We ran ωB97M-V/C-PCM//B3LYP-D4 on the aqueous cleavage of the Si-O bond of Si(OSi(OH)3)F2-OSi(OH)3 (a cluster model of SiO2) by H3PO4 (3 additional explicit waters, etchant concentration 1 mol/L, associative mechanism, alternative to the lowest-energy path located) (remark: this method missed its lab check) and found that its overall free-energy barrier ΔG‡ (25 °C, largest climb from the reactants or any earlier minimum) is 54.8 kJ mol⁻¹.

When gaseous NiMe (name: methylnickel) is calculated with ωB97X-D3(BJ), the Ni–C distance is 1.909 angstrom.

We ran PBEsol on perovskite SrTiO3 with 3 Ba for Sr in 4 formula units (lowest arrangement found, (001) film clamped to the lattice of SrVO3, space group P4mm) (remark: not checked against measurements; functionals give different forms of the perovskite cell; for one orientation of the dopants) and found that its lowest zone-centre optical mode frequency (20-atom cell, LO–TO splitting neglected) is 98 1/cm and its frequency of the hardest optical Γ mode in the 20-atom cell with no LO-TO correction is 832 1/cm.

We ran rev-vdW-DF2 on O_Rh in RhAl(110) (Al/Rh-terminated, site depth 4.3 Å) (O displaced from the lattice site after relaxation) (remark: this method missed its lab check on pure metals; run without spin, though it may be magnetic) and found that its incorporation energy of O in place of Rh (vs. gaseous H2O less H2 for O, crystalline Rh for the removed atom) is 2.69 eV.

We ran TASK on r2SCAN+rVV10 geometries on the RuO2/o-ZrO2/RuO2 stack in short circuit ((001)-oriented Pca2_1 film, O-terminated (100) electrodes) (8 cation planes thick, rutile RuO2 strained to fit the film, abrupt single-domain model, polarization counted from cubic fluorite, polarity named as it started) (remark: not checked against measurements; the film's middle turned into the tetragonal phase; an electrode reconstructed; sensitive to spin) and found that its out-of-plane E-field in the film (negative if depolarizing) is 0.3 MV/cm.

We ran DD-PBE0 on one N atom replacing one O atom in amorphous In-Zn oxide (In:Zn atomic ratio 1:2) (oxygen position formerly bound to one zinc (1.88 Å) and two indium atoms (2.03, 2.05 Å)) (remark: a learned potential made the glass; not checked against measurements, and a related check on crystals missed; a single hole may be bound too weakly; one site in one model) and found that its U_eff is 0.06 eV.

When the IrH + H⁺ + 2e⁻ channel in the electron ionization of gas-phase IrH2 is calculated with CCSD(T)//ωB97X-D3(BJ) (remark: not checked against measurements), the thermodynamic threshold energy at 0 K is 16.70 eV.

When an O atom (bonded to 2 In and 2 Zn; 1.81 Å from the defect) at interstitial H (charge +1; as a hydroxyl; nearest metals Zn at 2.3 Å, In at 2.3 Å, Zn at 2.4 Å, Ga at 2.7 Å and Zn at 3.0 Å) in amorphous oxide with a metal composition of In:Ga:Zn = 2:1:3 is calculated with r2SCAN (remark: not checked against measurements; a learned potential made the glass; without the cell's charged background, about 0.2 eV higher per unit of positive charge; with the core hole its sign may differ), the O 1s binding energy shift in the initial-state approximation, relative to the O mean in the pristine film is 0.01 eV and the O 1s BE shift (initial state only, same atom, defective minus pristine) is 0.30 eV.